Computed values

Cs₂ReO₃Cl₃ [Pnma, No. 62] was studied in HSE06, where its calculated band gap equals 3.59 eV.

ordered ZnTe₀.₂₅Se₀.₇₅ [P4̄3m, No. 215] was studied in HSE06, where its calculated band gap equals 2.13 eV.

Within r2SCAN, Rb3La3NpO8 [R-3m] is found to have a calculated band gap of 1.32 eV.

Within HSE06, Ag₃MnPd₃O₈ [C2/m, No. 12] is found to have a calculated band gap of 1.23 eV.